Computed values

Compound	Case	Theory	Remark	Stable charge state across the In0.5Ga0.5As band gap [e]
O vacancy with added NH near the interface of Al2O3 on As-terminated In0.5Ga0.5As(001)	1.0 Å into the amorphous Al2O3 from interface 1, the upper (001) face of In0.5Ga0.5As terminated in arsenic, against Al2O3	HISS	one site in one model; shallow levels aren't counted	0.00